Calculations on an O vacancy with added N near the interface of amorphous Al2O3 on bixbyite In2O3(001) (2.4 Å into the bixbyite In2O3 from interface 1) with HSE06 (remark: one site in one model; this method missed its lab check) yield a +3/0 transition level above the VBM of bixbyite In2O3 of 1.57 eV and a 0/-1 transition level above the VBM of bixbyite In2O3 of 1.86 eV.